Calculated properties

Formula	System	Functional	Remark	Thermochemical threshold at 0 K [eV]
PO⁻ formation through loss of neutral OH in DEA to gaseous PO(OH)	-	CCSD(T)//ωB97X-D3(BJ)	not checked against measurements	3.66
gas-phase ion-pair formation e⁻ + TiCp(OH) → TiCp⁺ + OH⁻ + e⁻	-	r2SCAN-D4//ωB97X-D3(BJ)	not checked against measurements	9.38
TeOF₂⁻ + O dissociation channel of electron attachment to an isolated TeO₂F₂ molecule	-	PBE0-D3(BJ)//ωB97X-D3(BJ)	not checked against measurements	-0.38
SiHCl⁻ + F dissociation channel of electron attachment to an isolated SiHFCl molecule	-	r2SCAN-D4//ωB97X-D3(BJ)	not checked against measurements	4.02
gas-phase dissociative electron attachment e⁻ + Rh(MeCp)2 → Rh(MeCp)⁻ + MeCp	-	ωB97M-V//ωB97X-D3(BJ)	not checked against measurements	3.22
gas-phase reaction e + FeH(CO) → Fe(CO) + H⁺ + 2e	-	B2GP-PLYP-D3(BJ)//ωB97X-D3(BJ)	not checked against measurements; spin-contaminated; a ground state's spin is unsure	16.72
the gas-phase dissociative ionization e⁻ + BeF → Be + F⁺ + 2 e⁻	-	B2GP-PLYP-D3(BJ)//ωB97X-D3(BJ)	not checked against measurements	23.24
gas-phase reaction e + ZrFCl → ZrF + Cl⁺ + 2e	-	CCSD(T)//ωB97X-D3(BJ)	not checked against measurements; a ground state's spin is unsure	17.90
e + SiF₃O → F + SiOF₂+ + 2e (dissociative ionization, gas phase)	-	CCSD(T)//ωB97X-D3(BJ)	not checked against measurements	15.86
gas-phase dissociative electron attachment e⁻ + Rh(MeCp)(C4H6) → Rh(C4H6)⁻ + MeCp	ligand: butadiene	B2GP-PLYP-D3(BJ)//ωB97X-D3(BJ)	not checked against measurements; a ground state's spin is unsure	4.00
gas-phase dissociative electron attachment e⁻ + PhCN → Ph⁻ + CN	parent molecule: benzonitrile	PBE0-D3(BJ)//ωB97X-D3(BJ)	not checked against measurements	4.97
gas-phase dissociative ionization e⁻ + Rh(C5Me5)(CO) → Rh(CO) + C5Me5⁺ + 2 e⁻	-	PBE0-D3(BJ)//ωB97X-D3(BJ)	not checked against measurements; a ground state's spin is unsure	9.53
gas-phase dissociative ionization e⁻ + BCl2(NMe3) → BCl2 + NMe3⁺ + 2 e⁻	-	CCSD(T)//ωB97X-D3(BJ)	not checked against measurements	9.34
Ni(CO)⁻ formation through loss of neutral PF₃ in DEA to gaseous Ni(CO)(PF₃)	-	PBE0-D3(BJ)//ωB97X-D3(BJ)	not checked against measurements	1.03
gas-phase dissociative electron attachment e⁻ + SnMeBr3 → SnBr3⁻ + CH3	-	PBE0-D3(BJ)//ωB97X-D3(BJ)	not checked against measurements	-1.25
gas-phase dissociative electron attachment e⁻ + Hacnac → CH3C(O)CHC(CH3)NH⁻ + CH3	parent molecule: 4-methylamino-3-penten-2-one	CCSD(T)//ωB97X-D3(BJ)	not checked against measurements	0.91
gas-phase ion-pair formation e⁻ + 2-C4F8 → CF3CFCFCF2⁺ + F⁻ + e⁻	parent molecule: (E)-octafluoro-2-butene	r2SCAN-D4//ωB97X-D3(BJ)	not checked against measurements	9.72
gas-phase dissociative ionization e⁻ + RuCpH(CO) → RuCp(CO) + H⁺ + 2 e⁻	-	B2GP-PLYP-D3(BJ)//ωB97X-D3(BJ)	not checked against measurements	16.60
gas-phase dissociative electron attachment e⁻ + BMe2(OH2) → BMe(OH2) + CH3⁻	-	CCSD(T)//ωB97X-D3(BJ)	not checked against measurements; a ligand is only loosely held, with no true bond	3.02
the gas-phase dissociative ionization e⁻ + SbOBr → SbO + Br⁺ + 2 e⁻	-	B2GP-PLYP-D3(BJ)//ωB97X-D3(BJ)	not checked against measurements	14.50
the gas-phase dissociative ionization e⁻ + SiH3(iBu) → SiH2(iBu)⁺ + H + 2 e⁻	-	B2GP-PLYP-D3(BJ)//ωB97X-D3(BJ)	not checked against measurements	10.56
gas-phase dissociative ionization e⁻ + SnMe(NMe2) → Sn(NMe2)⁺ + CH3 + 2 e⁻	-	r2SCAN-D4//ωB97X-D3(BJ)	not checked against measurements	8.65
the gas-phase dissociative electron attachment e⁻ + ZnClBr → ZnBr + Cl⁻	-	CCSD(T)//ωB97X-D3(BJ)	not checked against measurements	0.91
gas-phase reaction e + CF₃SF₅ → SF₄CF₃ + F⁺ + 2e	parent molecule: trifluoromethylsulfur pentafluoride	ωB97M-V//ωB97X-D3(BJ)	not checked against measurements	21.78
electron-impact ion-pair formation from gas-phase IrCl₃ giving IrCl₂⁺ and Cl⁻	-	PBE0-D3(BJ)//ωB97X-D3(BJ)	not checked against measurements	8.82
gas-phase dissociative electron attachment e⁻ + SiMe(SH) → SiMe + SH⁻	-	PBE0-D3(BJ)//ωB97X-D3(BJ)	not checked against measurements	1.58
gas-phase reaction e + IrCl₂(NH₂) → IrCl(NH₂) + Cl⁺ + 2e	-	CCSD(T)//ωB97X-D3(BJ)	not checked against measurements; includes a large, rough spin-orbit shift; a ground state's spin is unsure; spin-contaminated	16.03
e + WH₂F₂ → H + WHF₂+ + 2e (dissociative ionization, gas phase)	-	CCSD(T)//ωB97X-D3(BJ)	not checked against measurements; a ground state's spin is unsure	11.13
gas-phase dissociative ionization e⁻ + EtCOOH → CH3CH2CO⁺ + OH + 2 e⁻	parent molecule: propionic acid	PBE0-D3(BJ)//ωB97X-D3(BJ)	-	11.45
e + GaCl₂(OH) → Cl + GaCl(OH)+ + 2e (dissociative ionization, gas phase)	-	r2SCAN-D4//ωB97X-D3(BJ)	not checked against measurements	12.24
gas-phase reaction e + SnH₃Cl → SnH₂Cl + H⁺ + 2e	-	r2SCAN-D4//ωB97X-D3(BJ)	not checked against measurements	16.63
ionizing electron collision that splits a free CuH molecule to give H + Cu⁺ + 2e	-	B2GP-PLYP-D3(BJ)//ωB97X-D3(BJ)	not checked against measurements	10.42